1. Ba2Nb2O7/GaN: DFT (r2SCAN) (remark: a learned potential made the glass) insulator density 4.522 g/cm³, insulator's optical permittivity 3.285
2. SrxMg1−xO (x = 0.8)/GaN: DFT (r2SCAN) (remark: a learned potential made the glass) insulator density 4.184 g/cm³, insulator's optical permittivity 3.293
3. amorphous Al1O0.33N0.78 on InGaP2: DFT (r2SCAN) (remark: a learned potential made the glass; this method failed its lab check) insulator density 3.034 g/cm³, insulator's optical permittivity 3.930
4. amorphous Al0.7Ta0.3O1.8 on Si: DFT (r2SCAN) (remark: a learned potential made the glass; this method failed its lab check) insulator density 4.653 g/cm³, insulator's optical permittivity 3.093
5. Sr0.8Si0.2O1.2/Si: DFT (r2SCAN) (remark: a learned potential made the glass; this method failed its lab check) insulator density 4.058 g/cm³, insulator's optical permittivity 2.974
6. AlNbO4/GaN: DFT (r2SCAN) (remark: a learned potential made the glass) insulator density 3.511 g/cm³, insulator's optical permittivity 3.348
7. amorphous Ca0.9Hf0.1O1.1 on GaN: DFT (r2SCAN) (remark: a learned potential made the glass) insulator density 3.602 g/cm³, insulator's optical permittivity 3.366
8. NbO1.82N0.45/single-layer MoSe2: DFT (r2SCAN) (remark: a learned potential made the glass; this method failed its lab check) insulator density 4.174 g/cm³, insulator's optical permittivity 5.049